compound	case	theory	remark	lower limit of log10 of the uptake-rate ratio Cu(100)/SiO2 at 250 °C	lower limit of log10 of the uptake-rate ratio Cu(100)/SiO2 at 350 °C	upper limit of the log10 uptake-rate ratio Cu(100)/SiO2 at 250 °C	upper limit of the log10 uptake-rate ratio Cu(100)/SiO2 at 350 °C
pair of bare Cu(100) and, as its reference, amorphous SiO2 with 4.1 OH/nm²	initial uptake of HfCl4 after the inhibitor aniline (100 Pa; a layer with a one-molecule gap in each cell wherever it stays), under 10 Pa of precursor	transition-state theory on optB88-vdW//r2SCAN+rVV10 (no better than guessing on published processes)	r2SCAN+rVV10 missed its lab check on sticking probabilities; first steps on ideal surfaces, not a film's selectivity; one patch of a glass that a learned potential made; the limits are for a further step that takes 1 s or no time; the slab has a lower form; this approach missed its lab check on selectivity; uptake on Cu(100) may be too high	-7.8	-9.0	0.0	0.1